First-principles data

## 7 at.% F-doped silica glass (SiOF) modeled as Si36F8O68, one HF molecule, most favorable site in one cell, center to nearest glass atom 2.61 Å before insertion, shortest contact after insertion 1.71 Å for H–O
r2SCAN on r2SCAN+rVV10 geometries results
remark: not checked against measurements; the glass is a bond-switching model
solution energy (relative to the free gas, negative if bound): -0.34 eV

## alpha-aluminum(III) oxide (R-3c, #167), C–Cl complex (C_Al–Cl_O), charge +2, C1 symmetry, local vibrational mode: the highest of 3, mainly a stretch of O-C
r2SCAN meta-GGA results
proportion of the vibrational mode's kinetic energy localised on the carbon of the defect: 0.74
proportion of the vibrational mode's kinetic energy carried by an O neighbour 1.29 Å away from the C of the defect (greatest share of 3 such neighbours): 0.17
proportion of the vibrational mode's kinetic energy carried by an O neighbour 1.29 Å away from the C of the defect (2nd greatest share of 3 such neighbours): 0.04
fractional contribution to the mode's kinetic energy from the 3rd largest contributor of 3 oxygen atoms 1.29 Å from the defect's carbon: 0.03
vibration angle of the defect's C atom with respect to the c-axis: 89 deg